Relaxed structures from a DFT study of Mo on C's site in C (Fd-3m)

They can include metastable forms, forms that only their symmetry keeps from distorting, and reference structures, such as a clean host or a free molecule. Many lattices were held, and may come from another functional. Learned potentials proposed many of the starting structures, and made any amorphous part.

A supercell with the defect (215 C and 1 Mo atoms, charge +2), relaxed in r2SCAN:
216
Lattice="0 0 10.6793 0 -10.6793 0 10.6793 0 0" pbc="T T T"
C 2.086 -4.755 0.142
C 0.438 -10.244 0.44
C 4.007 -10.236 0.443
C 7.563 -10.233 0.443
C 2.217 -8.479 0.439
C 5.785 -8.455 0.45
C 9.336 -8.463 0.442
C 0.429 -6.681 0.438
C 4.018 -6.688 0.431
C 7.566 -6.676 0.443
C 5.809 -4.887 0.439
C 9.338 -4.894 0.434
C 0.418 -3.088 0.408
C 4.011 -3.099 0.438
C 7.574 -3.108 0.44
C 2.225 -1.328 0.434
C 5.793 -1.327 0.442
C 9.34 -1.33 0.437
C 3.115 -9.357 1.335
C 10.21 -9.372 1.332
C 6.676 -9.345 1.337
C 1.277 -7.651 1.332
C 8.451 -7.571 1.333
C 6.687 -5.785 1.335
C 10.22 -5.794 1.325
C 1.29 -3.96 1.308
C 8.458 -4.003 1.331
C 4.981 -3.947 1.332
C 3.124 -2.21 1.325
C 6.703 -2.201 1.332
C 10.226 -2.217 1.328
C 1.333 -0.449 1.33
C 4.901 -0.442 1.333
C 8.453 -0.444 1.334
C 4.893 -7.563 1.352
Mo 2.803 -5.473 1.647
C 2.224 -10.246 2.226
C 5.791 -10.237 2.226
C 9.335 -10.248 2.224
C 0.399 -8.512 2.227
C 4.01 -8.479 2.233
C 7.567 -8.461 2.226
C 5.809 -6.68 2.233
C 9.338 -6.685 2.225
C 0.411 -4.903 2.216
C 7.576 -4.894 2.226
C 2.233 -3.081 2.216
C 5.842 -3.068 2.227
C 9.345 -3.113 2.219
C 0.444 -1.335 2.219
C 4.015 -1.328 2.225
C 7.578 -1.325 2.224
C 2.086 -6.978 2.364
C 4.307 -4.755 2.364
C 1.326 -9.375 3.124
C 4.902 -9.356 3.121
C 8.452 -9.353 3.117
C 6.686 -7.572 3.121
C 10.216 -7.588 3.117
C 8.458 -5.789 3.116
C 6.705 -3.995 3.124
C 10.228 -4.002 3.118
C 1.332 -2.219 3.118
C 4.918 -2.207 3.117
C 8.462 -2.221 3.115
C 10.231 -0.453 3.115
C 3.119 -0.449 3.116
C 6.683 -0.442 3.117
C 3.117 -7.651 3.173
C 1.29 -5.811 3.16
C 4.981 -5.787 3.173
C 3.141 -3.96 3.16
C 0.441 -10.251 4.009
C 4.01 -10.244 4.012
C 7.566 -10.236 4.007
C 5.79 -8.46 4.008
C 9.337 -8.468 4.01
C 0.418 -6.711 4.032
C 4.011 -6.681 4.021
C 7.574 -6.68 4.012
C 2.233 -4.903 4.038
C 9.345 -4.9 4.006
C 0.447 -3.117 4.003
C 4.041 -3.088 4.032
C 7.581 -3.111 4.009
C 2.23 -1.335 4.006
C 5.798 -1.327 4.01
C 9.347 -1.338 4.004
C 2.223 -8.512 4.051
C 5.842 -4.893 4.051
C 3.118 -9.373 4.919
C 10.232 -9.354 4.897
C 6.677 -9.347 4.899
C 1.333 -7.588 4.913
C 4.902 -7.572 4.904
C 8.454 -7.572 4.899
C 3.124 -5.794 4.909
C 6.703 -5.788 4.919
C 10.226 -5.791 4.903
C 1.332 -4.002 4.901
C 4.918 -4.003 4.913
C 8.462 -4.005 4.898
C 3.121 -2.217 4.903
C 6.684 -2.222 4.897
C 10.235 -2.226 4.894
C 1.335 -0.453 4.898
C 4.902 -0.445 4.899
C 8.456 -0.447 4.896
C 2.226 -10.248 5.794
C 5.788 -10.234 5.789
C 9.343 -10.239 5.786
C 0.439 -8.468 5.793
C 4.008 -8.463 5.793
C 7.564 -8.458 5.789
C 2.225 -6.685 5.792
C 5.793 -6.677 5.793
C 9.34 -6.683 5.789
C 0.444 -4.9 5.784
C 4.015 -4.894 5.791
C 7.578 -4.896 5.794
C 2.23 -3.113 5.784
C 5.798 -3.109 5.793
C 9.347 -3.115 5.782
C 0.445 -1.338 5.782
C 4.013 -1.33 5.789
C 7.569 -1.334 5.786
C 1.333 -9.353 6.677
C 4.898 -9.345 6.68
C 8.453 -9.347 6.676
C 3.117 -7.571 6.678
C 6.675 -7.568 6.68
C 10.23 -7.572 6.675
C 1.333 -5.789 6.671
C 4.901 -5.786 6.678
C 8.454 -5.786 6.676
C 3.119 -4.003 6.671
C 6.683 -4.003 6.677
C 10.231 -4.005 6.667
C 1.335 -2.221 6.667
C 4.902 -2.22 6.675
C 8.456 -2.224 6.673
C 3.116 -0.444 6.676
C 6.677 -0.444 6.676
C 10.233 -0.447 6.673
C 0.441 -3.11 7.548
C 0.442 -10.236 7.563
C 4.007 -10.233 7.566
C 7.564 -10.234 7.565
C 2.223 -8.461 7.562
C 5.785 -8.454 7.569
C 9.34 -8.458 7.565
C 0.438 -6.68 7.555
C 4.007 -6.676 7.563
C 7.563 -6.677 7.566
C 2.224 -4.894 7.553
C 5.791 -4.893 7.562
C 9.335 -4.896 7.551
C 4.01 -3.108 7.555
C 7.566 -3.112 7.563
C 2.226 -1.325 7.551
C 5.788 -1.331 7.565
C 9.343 -1.334 7.56
C 1.329 -7.572 8.443
C 3.115 -5.785 8.442
C 10.21 -5.788 8.427
C 1.326 -3.995 8.424
C 4.902 -3.999 8.443
C 8.452 -4.003 8.446
C 3.118 -2.201 8.426
C 10.232 -2.222 8.445
C 1.333 -0.442 8.446
C 3.112 -9.345 8.453
C 6.673 -9.343 8.456
C 10.23 -9.347 8.452
C 4.892 -7.562 8.458
C 8.449 -7.568 8.454
C 6.676 -5.782 8.453
C 6.677 -2.22 8.452
C 4.898 -0.439 8.454
C 8.453 -0.444 8.452
C 2.223 -10.237 9.338
C 5.785 -10.23 9.344
C 9.34 -10.234 9.341
C 0.442 -8.46 9.339
C 4 -8.455 9.344
C 7.56 -8.454 9.344
C 2.217 -6.68 9.32
C 5.785 -6.67 9.344
C 9.336 -6.677 9.336
C 0.399 -4.893 9.287
C 4.01 -4.886 9.32
C 7.567 -4.893 9.338
C 2.223 -3.068 9.287
C 5.79 -3.112 9.339
C 9.336 -3.109 9.331
C 0.439 -1.327 9.331
C 4.008 -1.327 9.336
C 7.564 -1.331 9.341
C 1.277 -5.787 10.148
C 3.117 -3.947 10.148
C 1.329 -9.356 10.227
C 4.892 -9.34 10.237
C 8.449 -9.345 10.231
C 3.098 -7.563 10.236
C 6.671 -7.562 10.237
C 10.225 -7.572 10.227
C 4.893 -5.768 10.236
C 8.451 -5.786 10.228
C 6.686 -3.999 10.227
C 10.216 -4.003 10.211
C 1.333 -2.206 10.211
C 4.902 -2.216 10.227
C 8.454 -2.22 10.227
C 3.117 -0.442 10.228
C 6.675 -0.439 10.231
C 10.23 -0.445 10.227
